First-principles data

GGA-PBEsol gives SrB2C2 (I4/mcm) (remark: doubtful: the gap is so narrow that the bands may be inverted) an electron effective mass m* of 0.78 m₀.
HSE predicts that CaAg5 (F-43m, cubic) (remark: doubtful: it includes the strain energy of another functional's geometry) has a formation energy from the elements of -0.15 eV/atom.
DFT-LDA gives Pd2AuAl (P4/mmm) a cell volume per atom of 14.4 Å3/atom.
SevenNet-0 (machine-learned potential) gives Al3BSb3As (Amm2, orthorhombic) a cell volume per atom of 24.9 Å3/atom.